First-principles data

MACE-MPA-0+D3(BJ) (machine-learned potential) gives rhombohedral Al2Ga3N5 (space group R3m, no. 160) an average volume per atom of 11.0 Å³ per atom.
SevenNet-0+D3(BJ) (machine-learned potential) predicts that orthorhombic AlGaN2 (space group Pmn2_1, no. 31) (+0.8% biaxial strain in the (001) plane) has an average volume per atom of 11.1 Å³ per atom.